Computed values

1. V_O near the a-SiO2/a-InGaZnO4 interface, distance to interface 2 = 4.3 Å, in a-InGaZnO4, Zn coordination number 4: HISS (remark: one site in one model; shallow levels aren't counted; a nearby site is lower; a lower state of another sort isn't counted; includes a wider rearrangement of the stack; a lower structure may be missing) equilibrium charge state for E_F = E_VBM of a-InGaZnO4 2 e, stable charge state at the CBM of amorphous InGaZnO4 0.00 e